Simulation summary

A lanthanum–carbon defect pair (La_Al–C_O) in α-alumina in R-3c (charge +1, spin 1/2, about C1 symmetry, nucleus: La with 9 O at 2.16 to 2.99 Å and 1 C at 2.38 Å, part of the defect, 2.38 Å from the atom with the most spin) was studied in HSE06 hybrid DFT (remark: this charge is never the stable one; the isotropic part lacks core polarization), where its principal ¹³⁹La hyperfine coupling of smallest magnitude equals 3.67 MHz, its middle eigenvalue of the ¹³⁹La hyperfine interaction tensor (ordered by absolute value) equals -39.2 MHz and its lanthanum-139 principal hyperfine constant Azz (largest in magnitude) equals -47.6 MHz.
Within HSE06 hybrid DFT, a silicon–germanium defect pair (Si_La–Ge_La) in hexagonal lanthanum oxide in P-3m1 (charge +1, spin 1/2, about C1 symmetry, nucleus: La with 7 O at 2.31 to 3.01 Å, 4.88 Å from the atom with the most spin) (remark: this charge is never the stable one; the isotropic part lacks core polarization) is found to have a principal ¹³⁹La hyperfine coupling of smallest magnitude of 10.5 MHz, a middle eigenvalue of the ¹³⁹La hyperfine interaction tensor (ordered by absolute value) of 10.6 MHz and a lanthanum-139 principal hyperfine constant Azz (largest in magnitude) of 17.7 MHz.